At the r2SCAN meta-GGA level, La2Sb [I4/mmm, no. 139] (+2.4% (001) biaxial strain) shows an a of 4.766 angstrom, a c-axis lattice parameter of 18.02 angstrom, a theoretical density of 6.482 g/cc, an average nearest-neighbor distance of 3.338 angstrom, a d_min(Sb–first shell) of 3.321 angstrom and a longest Sb–X distance (X = first-shell neighbor) of 3.446 angstrom. In experiments on unstrained La2Sb (I4/mmm), a = 4.626, c = 18.06 Å (powder, 298 K, X-ray diffraction) and the density is 6.87 g/cm³ (298 K, X-ray density). According to r2SCAN meta-GGA, In3Ga3P5As [P3m1, no. 156] (-2% axial strain in the [1-100] direction) has an a of 3.986 angstrom, a c-axis lattice parameter of 19.92 angstrom, a theoretical density of 4.684 g/cc, an average nearest-neighbor distance of 2.416 angstrom, a d_min(P–first shell) of 2.350 angstrom and a longest P–X distance (X = first-shell neighbor) of 2.554 angstrom. According to PBE+U, Eu4Pd5P5 [Cmcm, no. 63] has an a of 4.185 angstrom, a b of 31.55 angstrom and a c-axis lattice parameter of 8.554 angstrom. At the DFT (PBEsol) level, BaCaMn4As4 [Pm, no. 6] shows an a of 6.887 angstrom, a b of 3.755 angstrom, a c-axis lattice parameter of 7.322 angstrom, a theoretical density of 6.133 g/cc, an average nearest-neighbor distance of 2.535 angstrom and a cell angle beta (conventional cell) of 94.92 degrees. According to r2SCAN meta-GGA, Ga3AlBP5 [R3m, no. 160] has an a of 3.740 angstrom, a c-axis lattice parameter of 46.17 angstrom, a theoretical density of 3.579 g/cc and an average nearest-neighbor distance of 2.243 angstrom. At the r2SCAN+D3(BJ) level, GeSSe [P2] shows an a of 3.514 angstrom, a b of 5.719 angstrom, a c-axis lattice parameter of 3.620 angstrom, a theoretical density of 4.193 g/cc, an average nearest-neighbor distance of 2.287 angstrom and a cell angle beta (conventional cell) of 90.02 degrees. As measured, GeSSe (β) has a density of 3.6 g/cm³ (phase obtained by shock compression). At the r2SCAN meta-GGA level, Sc3As2Se [P63/mmc] (-3% uniaxial strain along [0001]) shows an a of 3.900 angstrom, a c-axis lattice parameter of 18.57 angstrom, a theoretical density of 4.936 g/cc, an average nearest-neighbor distance of 2.695 angstrom, a d_min(Se–first shell) of 2.823 angstrom and a longest Se–X distance (X = first-shell neighbor) of 2.823 angstrom. At the HSE06+D3 level, In5GaSe6 [Cm, no. 8] (-1% (001) biaxial strain) shows an a of 20.51 angstrom, a b of 3.938 angstrom, a c-axis lattice parameter of 8.880 angstrom, a theoretical density of 5.360 g/cc, an average nearest-neighbor distance of 2.582 angstrom and a d_min(Se–first shell) of 2.452 angstrom.